Calculated properties

formula & space group & system & theory & remark & result \\
\hline
RbKCd$_{2}$As$_{2}$ & P$\bar{3}$m1 & (11$\bar{2}$0) face, 9.0 Å slab & DFT-HSE06 & - & E$_{surf}$ 0.4 J/m2 \\
Ni$_{6}$ZnGa$_{8}$ & R$\bar{3}$ & (10$\bar{1}$1) face, 11.1 Å slab & DFT-r2SCAN & - & E$_{surf}$ 1.7 J/m2 \\
Ti$_{6}$C$_{2}$N & P4$_{2}$/mnm & - & DFT-r2SCAN & - & K$_{0}$ 202 GPa \\
CuSn$_{2}$ & - & (001)-oriented slab, roughly 12 Å in thickness, outermost Sn sites occupied by Al & HSE12 & - & computed band gap 0.0 eV \\
La$_{2}$OS$_{2}$ & - & (010)-oriented slab, approximately 8 Å thick, indexed in the unit cell of the ordered structure & PBEsol+D3(BJ) & - & computed band gap 2.0 eV \\
FeTa$_{2}$S$_{6}$ & C2/m & isolated sheet, 2 ML & DFT-HSE06 & doubtful & E$_{vac}$ − E$_{CBM}$ 5.6 eV \\
Ca$_{2}$Rh & Fm$\bar{3}$m & lead atom occupying a rhodium lattice site ($\mathrm{Pb_{Rh}}$), 1-in-16 replacement & DFT-r2SCAN & - & near-Fermi-level density of states (DOS, window half-width ≈ 0.4 eV) 0.534 states/eV per atom \\
Ta2WCN2 & P1 & neutral W vacancy, 36-atom cell, from the pure elements & DFT (LDA) & doubtful: it includes the strain energy of another functional's geometry & E$_{f}$ 4.4 eV \\
Ba$_{2}$Zn$_{4}$AlSn$_{3}$ & P$\bar{4}$m2 & neutral antisite aluminum on the zinc sublattice ($\mathrm{Al_{Zn}}$) (site 2 of 3), supercell size: 30 atoms & HSE12 & - & near-Fermi-level density of states (DOS, window half-width ≈ 0.4 eV) 0.222 states/eV per atom \\
Ag$_{3}$As$_{2}$O$_{8}$ & P$\bar{1}$ & neutral silver monovacancy ($\mathrm{V_{Ag}}$) (4-fold site), supercell size: 26 atoms & DFT-r2SCAN & - & mean outward relaxation of the nearest neighbours around the defect 0.048 Å; largest host-atom relaxation distance 0.494 Å \\
ZrTiN & C2/m & (010) surface, 7.9 Å film & DFT-HSE06 & - & workfunction 3.0 eV \\
FeCoSi & P$\bar{6}$2m & neutral antisite iron on the cobalt sublattice ($\mathrm{Fe_{Co}}$), supercell size: 27 atoms & DFT-r2SCAN & - & near-Fermi-level density of states (DOS, window half-width ≈ 0.4 eV) 0.497 states/eV per atom; spin polarization near E$_{F}$ -57.74 %; total spin magnetic moment of the cell 28.91 μB; largest local magnetic moment (spin contribution) 2.674 μB \\
Rb$_{2}$CaThSe$_{4}$ & P2/m & neutral selenium monovacancy ($\mathrm{V_{Se}}$) (next to 1 Ca and 2 Th), supercell size: 32 atoms & SCAN0 & - & computed largest gap near E$_{F}$ 2.301 eV; computed gap between the highest occupied and lowest unoccupied levels 1.382 eV \\
Mg$_{2}$LaY$_{2}$ & Cmcm & (001) face, 8.2 Å slab & vdW-DF-C09 & - & workfunction 2.7 eV \\
Zn$_{4}$SeTe$_{3}$ & P$\bar{4}$3m & phosphorus atom occupying a selenium lattice site ($\mathrm{P_{Se}}$), 1-in-4 replacement & r2SCAN+D3(BJ) & doubtful & energy of substitution 1.6 eV \\
Sr4RuFe3O12 & P4/mmm & - & r2SCAN+rVV10 & - & near-Fermi-level density of states (DOS, window half-width ≈ 0.4 eV) 0.156 states/eV per atom; spin polarization near E$_{F}$ 18.46 %; largest local magnetic moment (spin contribution) 3.790 μB \\
PdSe6Cl2 & P21/c & - & HISS & - & computed largest gap near E$_{F}$ 2.347 eV; computed gap between the highest occupied and lowest unoccupied levels 2.347 eV \\
TaMoS4 & P-6m2 & - & SCAN & - & near-Fermi-level density of states (DOS, window half-width ≈ 0.4 eV) 0.336 states/eV per atom \\
MnCo2CuN & P2/m & Cr substituting for Cu, 1 in 6 & DFT-HSE06 & - & energy of substitution 1.5 eV \\
BaIn$_{4}$Sb$_{2}$ & C2/m & (010) face, 12.7 Å slab & DFT-PBEsol & - & E$_{surf}$ 0.5 J/m2 \\
Na$_{7}$LiO$_{8}$ & C2/m & - & GW (G₀W₀@r2SCAN) & - & computed band gap 5.3 eV \\
Ba$_{3}$Ga$_{2}$Si$_{4}$ & C2/m & - & DFT-HSE06 & - & near-Fermi-level density of states (DOS, window half-width ≈ 0.4 eV) 0.358 states/eV per atom \\
Sc4AuGa3 & P4/mmm & neutral Au-on-Ga antisite (site 2 of 2), 32-atom cell, from the pure elements & DFT-HSE06 & doubtful: it includes the strain energy of another functional's geometry & E$_{f}$ -0.7 eV \\
AuSn$_{5}$Sb$_{4}$ & I4/mmm & (100) face, 6.4 Å slab & HISS & doubtful & near-Fermi-level density of states (DOS, window half-width ≈ 0.2 eV) 0.328 states/eV per atom \\